According to r2SCAN meta-GGA, Si on C's site near the interface of SiO2 on the polar faces of 4H-SiC (model 3) (5.8 Å into the 4H-SiC from interface 2, the C face, (000-1), of 4H-SiC against SiO2, at a site bonded to 4 Si) (remark: one site in one model; shallow levels aren't counted) has a q(EF = E_VBM), 4H-SiC of 1 e and a stable charge q for a Fermi energy at the 4H-SiC conduction-band edge of 0.00 e.